Calculated properties

formula	theory	remark	thermochemical onset at 0 K [eV]
gas-phase dissociative ionization e⁻ + TiCl3(NHtBu) → TiCl2(NHtBu) + Cl⁺ + 2 e⁻	r2SCAN-D4//ωB97X-D3(BJ)	not checked against measurements	17.38
gas-phase ion-pair formation e⁻ + MoCp2H → MoCp2⁺ + H⁻ + e⁻	r2SCAN-D4//ωB97X-D3(BJ)	not checked against measurements	7.83
gas-phase dissociative ionization e⁻ + MoCl5(SMe) → MoCl4(SMe) + Cl⁺ + 2 e⁻	PBE0-D3(BJ)//ωB97X-D3(BJ)	not checked against measurements	14.17
dissociative electron ionisation of an isolated AlS molecule (products: Al, S⁺, 2 e⁻)	CCSD(T)//ωB97X-D3(BJ)	not checked against measurements	14.36